Calculated properties

compound & symmetry & system & theory & result & measured \\
\hline
K2TaNbO6 & P4/mmm & +2% biaxial strain in the (001) plane, other dimensions held & GGA-PBEsol & lowest optical phonon at the zone centre (negative if imaginary) -269.7 cm⁻¹; mean electronic relative permittivity 6.150; long-wavelength refractive index (mean over directions) 2.480 & KTa0.5Nb0.5O3 (alloy): refractive index = 2.275 (film, at 488 nm) \\
Rh3Si2 & P-3m1 & +1% biaxial strain in the (0001) plane & MACE-MPA-0 (machine-learned potential) & lowest optical phonon at the zone centre (negative if imaginary) 167.7 cm⁻¹ & - \\